Simulation summary

According to rev-vdW-DF2, the reaction 2 RuCl4(g) + 7 [Al(CH3)2Cl]2(g) → Ru2Al3(s) + 11 Al(CH3)Cl2(g) + 17 CH3(g) (remark: this method missed its lab check, putting depositions too far uphill) has an electronic energy of reaction of 24.71 eV, a Gibbs reaction energy at 200 °C, all gases at 1 bar each of 9.15 eV, a Gibbs reaction energy at 300 °C, all gases at 1 bar each of 6.33 eV and a Gibbs reaction energy at 400 °C, all gases at 1 bar each of 3.54 eV.